Calculations on Hf2TiAl3 in P63/mmc with MACE-MPA-0 (machine-learned potential) yield a lowest optical phonon at the zone centre (negative if imaginary) of 68.70 cm⁻¹. With MACE-MPA-0 (machine-learned potential), we obtain for In₂La₃ in #71 a lowest optical phonon at the zone centre (negative if imaginary) of 21.37 cm⁻¹.